DFT results

With r2SCAN+U, we obtain for double perovskite La$_{2}$MnTiO$_{6}$ a lower of the donor d fraction at the top of the valence band and the acceptor d fraction at the bottom of the conduction band of 52 %.
With r2SCAN+U, we obtain for MnTiO3 [Pnma] a lower of the donor d fraction at the top of the valence band and the acceptor d fraction at the bottom of the conduction band of 45 %.
With r2SCAN+U, we obtain for brannerite-type MnV2O6 [C2/m] a lower of the donor d fraction at the top of the valence band and the acceptor d fraction at the bottom of the conduction band of 43 %.
Calculations on FeMoTeO$_{6}$ [P2$_{1}$2$_{1}$2] with r2SCAN+U yield a lower of the donor d fraction at the top of the valence band and the acceptor d fraction at the bottom of the conduction band of 48 %.